Computed values

formula; space group; expt.; method; energy of formation [eV/atom]
ZrAu₂; I4/mmm, #139; -; rev-vdW-DF2; -0.6
K₂ZnSn₂Se₆; P4/ncc, #130; -; HSE06; -0.8
antifluorite disodium sulfide; Fm-3m, #225; formation enthalpy -372 kJ/mol (cubic, 298 K); MS2; -1.2
inverse spinel copper(II) ferrite; Imma, #74; CuFe2O4 (α): formation enthalpy -967.97 kJ/mol (298 K); HSEsol; -1.5
mercury thioindate thiospinel; -; -; r2SCAN0; -0.7
Li₂In₂GeS₆; Cc, #9; -; BLYP; -0.8
Nd₁₀OSe₁₄; I4₁/acd, #142; -; B3LYP; -2.3
thallium tetrathiophosphate; Pnma, #62; -; HSE06, corrected for spin-orbit coupling; -0.4
Li2ZnGe; F-43m; -; AM05; -0.3
gadolinium copper oxide; I4/mmm, #139; -; r2SCAN+D4; -2.9
K2Si4O9; P63/m; K2Si4O9 (phase not stated): formation enthalpy -4315.8 kJ/mol, or -2.982 eV/atom (298 K); r2SCAN; -2.9
Mn5Si3O12; Ia-3d; -; revPBE; -1.9
gallium trifluoride; R-3c, #167; formation enthalpy -1163 kJ/mol (hexagonal); PET-MAD (a learned potential that was trained on r2SCAN), at its own relaxed structure and not DFT's; -2.9
alpha-sodium trioxovanadate(V); -; formation enthalpy -274.04 kcal/mol, or -2.3767 eV/atom (298 K); vdW-DF3-opt2; -2.5
Bi₃O₄Cl; C2/c, #15; -; HSE06+D3; -1.2
Ba₂SmInTe₅; Cmc2₁, #36; -; SCAN; -1.5